Simulation summary

crystal & system & theory & remark & result \\
\hline
amorphous SiO$_{2}$ with 4.1 OH per 100 Å² of surface & reaction O-[C3H9Si]* + Y(MeCp)3 → O-Y(MeCp)2* + [C3H9Si]MeCp (Y(MeCp)3 = tris(methylcyclopentadienyl)yttrium) at a full inhibitor layer of (dimethylamino)trimethylsilane (bound by SiMe3(NMe2) + H* → SiC3H9* + C2H7N; 2.8 per nm²), in-plane cell area 1.45 nm², pressure of the gas 10 Pa & transition-state theory on HSE06-D3(BJ)//r²SCAN+rVV10 & not checked against measurements; a higher saddle may lie on the way; a spectator ligand has slipped on or left its metal; one patch of a glass that a learned potential made; the slab has a lower form; with estimated vibrations & log10(r$_{net}$ / s⁻¹) per site at 150 °C, competing reactions neglected -39.2; log10(r$_{net}$ / s⁻¹) per site at 250 °C, competing reactions neglected -32.2; log10(r$_{net}$ / s⁻¹) per site at 350 °C, competing reactions neglected -27.5 \\
wurtzite-structure (B4) CoO(0001) with 5.7 bridging OH per nm², standing in for the native oxide of cobalt & reaction HfCl4 → HfCl3* + Cl* at a full inhibitor layer of butylphosphonic acid (bound by BuPO3H2 → PC4H10O3* + H*; 2.8 per nm²), less one molecule per cell,, in-plane cell area 1.40 nm², pressure of the gas 10 Pa & transition-state theory on optB88-vdW//r²SCAN+rVV10 & not checked against measurements; from a constrained structure, not a true saddle; in the adsorbed product the ligand only bridges to the surface; no saddle was found; the product can fall back, so it assumes a further step that takes 1 s; this method nearly closes the oxide's gap; with estimated vibrations & log10(r$_{net}$ / s⁻¹) per site at 150 °C, competing reactions neglected -1.2; log10(r$_{net}$ / s⁻¹) per site at 250 °C, competing reactions neglected -0.8; log10(r$_{net}$ / s⁻¹) per site at 350 °C, competing reactions neglected -0.4 \\
clean TiN(100) & reaction MoO2(acac)2 → C10H13MoO6* + H* (by C-H scission, on the surface's metal atoms; MoO2(acac)2 = bis(acetylacetonato)dioxomolybdenum) at a full inhibitor layer of butanethiol (bound by BuSH → C4H9S* + ½ H2; 5.6 per nm²), in-plane cell area 1.78 nm², pressure of the gas 10 Pa & transition-state theory on r²SCAN+rVV10 & not checked against measurements; from a constrained structure, not a true saddle; its electronic state is in doubt; the final products' energy is unknown; the reference layer relaxed to a lower form; with estimated vibrations & log10(r$_{net}$ / s⁻¹) per site at 150 °C, competing reactions neglected -46.1; log10(r$_{net}$ / s⁻¹) per site at 250 °C, competing reactions neglected -38.4; log10(r$_{net}$ / s⁻¹) per site at 350 °C, competing reactions neglected -33.1 \\
β-Si3N4(0001) with 6.0 OH and 6.0 NH per nm², carrying the product of O-H* + RuCp2 → O-Ru(C5H5)* + CpH & reaction Ru(C5H5)* + H2 → RuH(C5H5)* + H* (with that H on an atom that held the fragment), in-plane cell area 1.50 nm², pressure of the gas 10 Pa & transition-state theory on HSE06-D3(BJ)//r²SCAN+rVV10 & not checked against measurements; a higher saddle may lie on the way; an unconfirmed saddle; from a constrained structure, not a true saddle; the product can fall back, so it assumes a further step that takes 1 s; the slab has a lower form & log10(r$_{net}$ / s⁻¹) per site at 150 °C, competing reactions neglected -9.3; log10(r$_{net}$ / s⁻¹) per site at 250 °C, competing reactions neglected -9.7; log10(r$_{net}$ / s⁻¹) per site at 350 °C, competing reactions neglected -9.9; log10(r$_{net}$ / s⁻¹) per site at 450 °C, competing reactions neglected -10.1 \\
amorphous HfO2 with 6.7 OH per nm² & reaction O-H* + HfCl4 → O-HfCl3* + HCl at a full inhibitor layer of phenylphosphonic acid (bound by PhPO3H2 + OH* → PC6H5O3* + H* + H2O; 3.3 per nm²), less one molecule per cell,, 1.19 nm² cell, gas at 10 Pa & transition-state theory on rev-vdW-DF2//r²SCAN+rVV10 & not checked against measurements; from a constrained structure, not a true saddle; one patch of a glass that a learned potential made; the true top may be higher; with estimated vibrations & log10(r$_{net}$ / s⁻¹) per site at 150 °C, competing reactions neglected 0.0; log10(r$_{net}$ / s⁻¹) per site at 250 °C, competing reactions neglected 0.7; log10(r$_{net}$ / s⁻¹) per site at 350 °C, competing reactions neglected 0.4 \\
clean W(110) surface & reaction HfCp(NMe2)3 → C11H22HfN3* + H* (by C-H scission; HfCp(NMe2)3 = (cyclopentadienyl)tris(dimethylamido)hafnium) at a full inhibitor layer of butanethiol (bound by BuSH → C4H9S* + ½ H2; 6.1 per nm²), in-plane cell area 1.48 nm², pressure of the gas 10 Pa & transition-state theory on optB88-vdW//r²SCAN+rVV10 & not checked against measurements; from a constrained structure, not a true saddle; the final products' energy is unknown; with estimated vibrations & log10(r$_{net}$ / s⁻¹) per site at 150 °C, competing reactions neglected -102.2; log10(r$_{net}$ / s⁻¹) per site at 250 °C, competing reactions neglected -84.0; log10(r$_{net}$ / s⁻¹) per site at 350 °C, competing reactions neglected -71.6 \\
bare Ru(0001) & reaction C2H5S* → C2H5* + S* at a full inhibitor layer of diethyl sulfide (bound by Et2S → C2H5S* + C2H5*; 2.5 per nm²), 1.57 nm² cell & transition-state theory on optB88-vdW//r²SCAN+rVV10 & r2SCAN+rVV10 missed its lab check on layers' densities and losses; the loss may only thin the layer; the product can fall back, so it assumes a further step that takes 1 s; the products may lie far above their lowest places; with estimated vibrations & log10(r$_{net}$ / s⁻¹) per site at 150 °C, competing reactions neglected 4.7; log10(r$_{net}$ / s⁻¹) per site at 250 °C, competing reactions neglected 3.7; log10(r$_{net}$ / s⁻¹) per site at 350 °C, competing reactions neglected 3.1; log10(r$_{net}$ / s⁻¹) per site at 450 °C, competing reactions neglected 2.6 \\
amorphous WO3 with 4.1 OH per nm² (a model of tungsten's native oxide), carrying the product of O-H* + Ru(EtCp)(dmpd) → O-Ru(EtCp)* + Hdmpd & reaction Ru(EtCp)* + H2 → RuH* + EtCpH, in-plane cell area 1.46 nm², pressure of the gas 10 Pa & transition-state theory on HSE06-D3(BJ)//r²SCAN+rVV10 & not checked against measurements; a lower path may exist; a structure isn't fully relaxed; one patch of a glass that a learned potential made; the precursor's own reaction is doubtful; the product can fall back, so it assumes a further step that takes 1 s; with estimated vibrations & log10(r$_{net}$ / s⁻¹) per site at 150 °C, competing reactions neglected -13.2; log10(r$_{net}$ / s⁻¹) per site at 250 °C, competing reactions neglected -12.8; log10(r$_{net}$ / s⁻¹) per site at 350 °C, competing reactions neglected -12.6; log10(r$_{net}$ / s⁻¹) per site at 450 °C, competing reactions neglected -12.5 \\
hydroxyl-covered hexagonal La$_{2}$O$_{3}$(0001) (OH coverage 10.0 nm⁻²) & reaction [C4H9S]* + HfCl4 → Cl* + [C4H9S]HfCl3 at a full inhibitor layer of butanethiol (bound by BuSH + OH* → C4H9S* + H2O; 5.8 per nm²), less one molecule per cell,, in-plane cell area 1.20 nm², pressure of the gas 10 Pa & transition-state theory on rev-vdW-DF2//r²SCAN+rVV10 & not checked against measurements; from a constrained structure, not a true saddle; other bonds change too; the slab has a lower form; the surface has many forms, and lower ones may exist; the true top may be higher; with estimated vibrations & log10(r$_{net}$ / s⁻¹) per site at 150 °C, competing reactions neglected -9.0; log10(r$_{net}$ / s⁻¹) per site at 250 °C, competing reactions neglected -7.8; log10(r$_{net}$ / s⁻¹) per site at 350 °C, competing reactions neglected -6.9 \\
wurtzite ZnO(0001) surface hydroxylated with 5.6 OH/nm² at bridging sites & reaction MoF6 → MoF5* + F*, in-plane cell area 1.08 nm², pressure of the gas 10 Pa & transition-state theory on r²SCAN+rVV10 & this method missed its lab check on sticking probabilities; includes a rearrangement of the surface; other bonds change too; the polar slab has an unscreened field; the product can fall back, so it assumes a further step that takes 1 s & log10(r$_{net}$ / s⁻¹) per site at 150 °C, competing reactions neglected 3.3; log10(r$_{net}$ / s⁻¹) per site at 250 °C, competing reactions neglected 2.8; log10(r$_{net}$ / s⁻¹) per site at 350 °C, competing reactions neglected 2.5; log10(r$_{net}$ / s⁻¹) per site at 450 °C, competing reactions neglected 2.3 \\
bare Cu(111) & reaction Ru(EtCp)2 → C14H17Ru* + H* (by C-H scission; Ru(EtCp)2 = bis(ethylcyclopentadienyl)ruthenium) at a full inhibitor layer of butyl(dimethylamino)dimethylsilane (bound by SiMe2(nBu)(NMe2) → SiC8H20N* + ½ H2; 1.3 per nm²), less one molecule per cell,, 1.48 nm² cell, gas at 10 Pa & transition-state theory on r²SCAN+rVV10 & not checked against measurements; an unconfirmed saddle; assumes that the H is carried off; the inhibitors move aside, over an unknown barrier; with estimated vibrations & log10(r$_{net}$ / s⁻¹) per site at 150 °C, competing reactions neglected -4.4; log10(r$_{net}$ / s⁻¹) per site at 250 °C, competing reactions neglected -3.7; log10(r$_{net}$ / s⁻¹) per site at 350 °C, competing reactions neglected -3.1 \\
bare Pt(111) & reaction Ru(tmm)(CO)3 → C7H5O3Ru* + H* (by C-H scission; Ru(tmm)(CO)3 = tricarbonyl(trimethylenemethane)ruthenium) at a full inhibitor layer of acetic acid (bound by AcOH → C2H3O2* + ½ H2; 7.2 per nm²), 1.67 nm² cell, gas at 10 Pa & transition-state theory on optB88-vdW//r²SCAN+rVV10 & not checked against measurements; a structure isn't fully relaxed; an inhibitor lifts off the surface, over an unknown barrier; from a constrained structure, not a true saddle; includes a rearrangement of the surface; other bonds change too; the final products' energy is unknown; the inhibitors move aside, over an unknown barrier; with estimated vibrations & log10(r$_{net}$ / s⁻¹) per site at 150 °C, competing reactions neglected -42.7; log10(r$_{net}$ / s⁻¹) per site at 250 °C, competing reactions neglected -34.9; log10(r$_{net}$ / s⁻¹) per site at 350 °C, competing reactions neglected -29.6 \\